First-principles data

CsPtO6I [P312] by DFT (PBEsol) -> E_form -0.82 eV/atom
Ba2SiGeO6 [P21] by MACE-MPA-0 (machine-learned potential) -> E_form -2.78 eV/atom
ilmenite-type ZnTiO3 [R-3], +0.75% uniaxial strain along [0001] by rigid-ion Morse (force field) -> energy difference ΔE with respect to the unstrained lattice 0.448 meV per atom, uniaxial stress (tension positive) 1.848 GPa
Gd3ScO [Pm-3m], at 6 GPa by DFT (PBEsol) (remark: not the ground state) -> density of states within about 0.2 eV of the Fermi energy 0.873 states/eV per atom, spin polarization near the Fermi level -26.28 %, maximum local spin moment 6.916 Bohr magnetons
InGaOSe2 [Cc] by DFT (PBEsol) -> conduction-band effective mass 0.23 m_0
SrHfV2O8 [C2/m] by vdW-DF2 -> directionally averaged hole effective mass (harmonic mean) 2.262 m_0
CdSc3N [Pm-3m] by DFT (PBEsol) (remark: without LO-TO splitting) -> top zone-centre optical mode 441 cm-1
Mg2Y2LuIn [P-3m1], ε_biax = -0.75% in the (0001) plane by BLYP -> V/N 26.9 A^3/atom
Nb4Ni4SiGe3 [I4mm] by MACE-MPA-0 (machine-learned potential) -> E_form -0.54 eV/atom
Rb2AuBr [Fm-3m] by vdW-DF-cx -> directionally averaged hole effective mass (harmonic mean) 0.953 m_0
Na4CuNCl2 [Immm] by HSE12s -> calculated Eg (direct) 2.680 eV
NbS [P-6m2] by r2SCAN meta-GGA -> Debye temperature from elastic constants 530.2 K
TlNbOBr4 [C2], at 2 GPa by r2SCAN+rVV10 -> longest Nb–X distance (X = first-shell neighbor) 1.777 Å, relative volume change -7.194 %
ZnPbTe2 [P-4m2] by TM -> V/N 36.0 A^3/atom
WRuCoCu [Pmmm] by r2SCAN meta-GGA -> E_form 0.20 eV/atom
CdZnS2 [Pmn21] by DD-RSH-CAM -> calculated Eg (direct) 3.101 eV
HgMg2S2Te [P3m1] by PET-MAD-S 1.6 (machine-learned potential) -> minimum optical phonon frequency ω_min at the Γ point (imaginary modes negative) 19.70 cm-1
Hf2RhGa [P4/mmm] by DFT (PBEsol) -> minimum optical phonon frequency ω_min at the Γ point (imaginary modes negative) 87.42 cm-1
LiNiP [P4/nmm], on the lattice of RhNiP by DFT (PBEsol) -> resistivity ρ at 300 K 20.1 uOhm cm
HfNb2O7 [Pa-3] by r2SCAN meta-GGA (remark: without LO-TO splitting) -> top zone-centre optical mode 998 cm-1
Hf3RuZn2 [P4/mmm] by PET-OMAD-S (machine-learned potential) (remark: without LO-TO splitting) -> top zone-centre optical mode 179 cm-1
Ni4N [Pm-3m] by LAK -> E_form 0.10 eV/atom
Al4Sb3As [P21] by HSE06 hybrid DFT (remark: doubtful: it includes the strain energy of another functional's geometry) -> formation energy referenced to the Pa-3 phases of AlAs and AlSb 19.05 meV per atom
cubic NaTaO3 by DFT-LDA -> calculated VBM–CBM gap 2.22 eV [observed: NaTaO3 (perovskite): band gap = 4.0 eV (approximate value)]
ScPtPd2 [P4/mmm] by PET-OMat-S (machine-learned potential) -> bulk modulus B0 158 GPa
alpha-Mg2C3, shear strain of +6.75% between the [001] and [010] directions by HISS -> calculated VBM–CBM gap 2.81 eV
CaCuO2 [P4/mmm], -0.75% uniaxial strain along [110] by PET-MAD-S 1.6 (machine-learned potential) -> V/N 11.6 A^3/atom
MoRh2 [Cmcm] by vdW-DF3-opt1 -> density of states within about 0.2 eV of the Fermi energy 0.890 states/eV per atom
In7P2Sb5 [R3m] by r2SCAN meta-GGA (remark: without LO-TO splitting) -> top zone-centre optical mode 303 cm-1
ordered InTe0.25S0.75 [Pm] by DFT (PBEsol) -> conduction-band effective mass 0.30 m_0
palmierite-type Ba3V2O8, at 12 GPa by r2SCAN meta-GGA (remark: without LO-TO splitting) -> top zone-centre optical mode 921 cm-1
FeRu3Si4 [Im-3m] by DFT (PBEsol) -> V/N 11.9 A^3/atom